First-principles data

Task: estimate the DFT-r2SCAN result for a Ga atom (bonded to 4 O; 2.69 Å from the defect) at an O vacancy (charge +2; the missing O was bonded to 2 Ga and 1 Zn; nearest metals Ga at 2.5 Å, Zn at 2.7 Å, Ga at 2.7 Å, Ga at 2.9 Å and Ga at 3.1 Å) in amorphous In-Ga-Zn-O (In:Ga:Zn = 1:2:1) (remark: such values missed their lab check; a learned potential made the glass).
Answer: C_Q(⁷¹Ga) 27.8 MHz and EFG asymmetry parameter η 0.26

Q: What does HSE06 on r2SCAN geometries give for a Ga atom (with a share of the trapped electrons; neighbours O at 1.89, 1.92 and 2.00 Å; nearest metal Zn at 2.60 Å; 1.37 Å from the defect) at an O vacancy holding one H (charge -1; as H on metal; the missing O was bonded to 2 Ga and 1 Zn; nearest metals Ga at 1.4 Å, Zn at 1.9 Å, Ga at 2.3 Å, Ga at 3.0 Å and Zn at 3.4 Å) in InGaZnO4 in the amorphous state (remark: such values missed their lab check; a learned potential made the glass; it may ionize in a larger cell; metals trap two of the electrons, and in HSE06 such forms are almost never as stable as charge +1)?
A: The C_Q(⁷¹Ga) is -19.9 MHz and the EFG asymmetry parameter η is 0.35.

Task: estimate the DFT-r2SCAN result for a Ga atom (bonded to 6 O; 3.65 Å from the defect) at interstitial H (charge -1; as a hydroxyl; nearest metals Ga at 2.4 Å, Ga at 2.6 Å, In at 2.6 Å, Ga at 2.7 Å and In at 3.0 Å) in In-Ga-O in the amorphous phase (In:Ga at. ratio 1:2) (remark: such values missed their lab check; a learned potential made the glass; metals trap two of the electrons, and in HSE06 such forms are almost never as stable as charge +1; the sign means little, as η is near 1).
Answer: C_Q(⁷¹Ga) 8.1 MHz and EFG asymmetry parameter η 0.91

Task: estimate the LAK on r2SCAN geometries result for a Ga atom (bonded to 4 O at 1.80 to 1.94 Å) in amorphous In-Ga-Zn-O (In:Ga:Zn = 1:4:1) (quenched, defect-free, sample ID 7) (remark: such values missed their lab check; a learned potential made the glass).
Answer: C_Q(⁷¹Ga) -24.2 MHz

Q: What does DFT-r2SCAN give for a Ga atom (neighbours O at 1.83, 1.87, 1.97, 1.99 and 2.03 Å; nearest metal Ga at 2.92 Å; 2.38 Å from the defect) at interstitial H (charge +1; as a hydroxyl; nearest metals Ga at 2.3 Å, Ga at 2.4 Å, Ga at 2.5 Å, Ga at 2.6 Å and Ga at 3.4 Å) in Ga-Zn-O in the amorphous phase (Ga:Zn at. ratio 5:1) (remark: such values missed their lab check; a learned potential made the glass; includes a lasting rearrangement of the glass)?
A: The C_Q(⁷¹Ga) is -19.4 MHz and the EFG asymmetry parameter η is 0.74.

Q: What does r2SCAN with semicore states give for a Ga atom (bonded to 4 O at 1.86 to 1.98 Å) in Ga-Zn-O in the amorphous phase (Ga:Zn at. ratio 2:1) (quenched, defect-free, sample ID 4) (remark: such values missed their lab check; a learned potential made the glass; the sign means little, as η is near 1)?
A: The C_Q(⁷¹Ga) is -21.4 MHz.

Q: What does HSE06 on r2SCAN geometries give for a Ga atom (bonded to 4 O; to 5 O without the defect; 2.39 Å from the defect) at an O vacancy holding one H (charge -1; as H on metal; the missing O was bonded to 2 In, 1 Ga and 1 Zn; nearest metals In at 1.8 Å, In at 2.2 Å, Ga at 2.4 Å, Zn at 2.8 Å and Zn at 3.4 Å) in amorphous In-Ga-Zn-O (In:Ga:Zn = 2:1:3) (remark: such values missed their lab check; a learned potential made the glass; it may ionize in a larger cell; metals trap two of the electrons, and in HSE06 such forms are almost never as stable as charge +1; includes a lasting rearrangement of the glass)?
A: The C_Q(⁷¹Ga) is 25.3 MHz.

Task: estimate the LAK on r2SCAN geometries result for a Ga atom (bonded to 4 O; 3.61 Å from the defect) at an O vacancy (charge 0; the missing O was bonded to 1 In and 2 Ga; nearest metals Ga at 1.3 Å, Ga at 1.8 Å, In at 2.4 Å, Ga at 3.3 Å and Ga at 3.6 Å) in In-Ga-O in the amorphous phase (In:Ga at. ratio 1:5) (remark: such values missed their lab check; a learned potential made the glass).
Answer: C_Q(⁷¹Ga) 22.5 MHz

Q: What does LAK on r2SCAN geometries give for a Ga atom (bonded to 4 O; 2.67 Å from the defect) at interstitial H (charge +1; as a hydroxyl; nearest metals Ga at 2.3 Å, Ga at 2.4 Å, Ga at 2.7 Å, Ga at 2.8 Å and In at 2.9 Å) in In-Ga-O in the amorphous phase (In:Ga at. ratio 1:1) (remark: such values missed their lab check; a learned potential made the glass)?
A: The C_Q(⁷¹Ga) is -22.2 MHz.

Task: estimate the HSE06 on r2SCAN geometries result for a Ga atom (bonded to 4 O; to 5 O without the defect; 3.98 Å from the defect) at an O vacancy holding two H (charge 0; as two H on metals; the missing O was bonded to 2 In and 2 Ga; nearest metals Ga at 2.0 Å, Ga at 2.0 Å, In at 2.6 Å, In at 2.6 Å and Ga at 3.5 Å) in In-Ga-O in the amorphous phase (In:Ga at. ratio 2:1) (remark: such values missed their lab check; a learned potential made the glass).
Answer: C_Q(⁷¹Ga) 24.5 MHz

Task: estimate the DFT-r2SCAN result for a Ga atom (bonded to 4 O; 3.69 Å from the defect) at an O vacancy with one H 2.2 Å away (charge -1; as H on metal; the missing O was bonded to 2 In and 2 Ga; the metals nearest to the vacant site are In at 1.5 Å, Zn at 1.7 Å, In at 2.3 Å, Ga at 2.8 Å and Ga at 3.7 Å) in amorphous In-Ga-Zn oxide (In:Ga:Zn = 4:2:3) (remark: such values missed their lab check; a learned potential made the glass; metals trap two of the electrons, and in HSE06 such forms are almost never as stable as charge +1; the sign means little, as η is near 1).
Answer: C_Q(⁷¹Ga) -17.8 MHz and EFG asymmetry parameter η 0.96

Q: What does HSE06 on r2SCAN geometries give for a Ga atom (bonded to 4 O; 3.42 Å from the defect) at an O vacancy holding two H (charge 0; as two H on metals; the missing O was bonded to 2 Ga and 1 Zn; nearest metals Ga at 1.8 Å, Ga at 2.1 Å, Zn at 2.1 Å, Ga at 3.5 Å and Zn at 3.7 Å) in Ga-Zn-O in the amorphous phase (Ga:Zn at. ratio 1:1) (remark: such values missed their lab check; a learned potential made the glass)?
A: The C_Q(⁷¹Ga) is 15.8 MHz.

Task: estimate the LAK on r2SCAN geometries result for a Ga atom (bonded to 4 O; 3.14 Å from the defect) at an O vacancy (charge +2; the missing O was bonded to 3 Ga; nearest metals Ga at 2.0 Å, Ga at 2.2 Å, Ga at 2.6 Å, Ga at 3.1 Å and Ga at 3.4 Å) in amorphous Ga2O3 (remark: such values missed their lab check; a learned potential made the glass).
Answer: C_Q(⁷¹Ga) 12.4 MHz

Task: estimate the r2SCAN with semicore states result for a Ga atom (bonded to 5 O at 1.85 to 2.04 Å) in amorphous In-Ga-Zn oxide (In:Ga:Zn = 1:3:6) (defect-free, quenched sample 8) (remark: such values missed their lab check; a learned potential made the glass).
Answer: C_Q(⁷¹Ga) -20.0 MHz

Q: What does LAK on r2SCAN geometries give for a Ga atom (bonded to 4 O at 1.80 to 1.89 Å) (the highest in coupling of 3 such) in amorphous In-Ga-Zn-O (In:Ga:Zn = 2:1:2) (quenched, defect-free, sample ID 6) (remark: such values missed their lab check; a learned potential made the glass)?
A: The C_Q(⁷¹Ga) is 18.0 MHz.

Task: estimate the LAK on r2SCAN geometries result for a Ga atom (bonded to 4 O at 1.80 to 1.88 Å) in amorphous Ga-Zn oxide (Ga:Zn = 1:2) (defect-free, quenched sample 7) (remark: such values missed their lab check; a learned potential made the glass).
Answer: C_Q(⁷¹Ga) -8.3 MHz

Task: estimate the LAK on r2SCAN geometries result for a Ga atom (bonded to 4 O at 1.79 to 1.99 Å) in amorphous In-Ga-Zn-O (In:Ga:Zn = 2:3:1) (quenched, defect-free, sample ID 6) (remark: such values missed their lab check; a learned potential made the glass; the sign means little, as η is near 1).
Answer: C_Q(⁷¹Ga) -19.4 MHz

Task: estimate the r2SCAN with semicore states result for a Ga atom (bonded to 5 O at 1.81 to 2.35 Å) in amorphous In-Ga-Zn-O (In:Ga:Zn = 1:3:2) (quenched, defect-free, sample ID 6) (remark: such values missed their lab check; a learned potential made the glass; the sign means little, as η is near 1).
Answer: C_Q(⁷¹Ga) 20.8 MHz